{"compound": "CdHgSeTe", "space_group": "P3m1, #156", "method": "r²SCAN", "softest optical mode frequency at q = 0 (negative if unstable) [1/cm]": 18.74}